Computed values

Nb₅Sc₄C₄N₅ (space group P3̄m1, #164)
functional: DFT (r2SCAN)
cell volume per atom: 11.2 A^3/atom

ordered In₀.₅Al₀.₅Te (space group I4̄2d, #122)
functional: r2SCAN+rVV10
cell volume per atom: 32.9 A^3/atom

InAlS2 (space group I4/mcm)
functional: r2SCAN+rVV10
cell volume per atom: 22.7 A^3/atom

stannite Cu2HgSiTe4 (space group I-42m)
functional: HSEsol
cell volume per atom: 27.2 A^3/atom

AlZn₂Ta (space group P4/mmm, #123)
functional: DFT (r2SCAN)
cell volume per atom: 14.9 A^3/atom

Mo₂FeO₄ (space group I4₁/amd, #141)
functional: r2SCAN+U
cell volume per atom: 12.2 A^3/atom

NaSbO₂ (space group Pca2₁, #29)
functional: r2SCAN+rVV10
cell volume per atom: 16.6 A^3/atom

HfTiO4 (space group P21212)
functional: r2SCAN+rVV10
cell volume per atom: 11.2 A^3/atom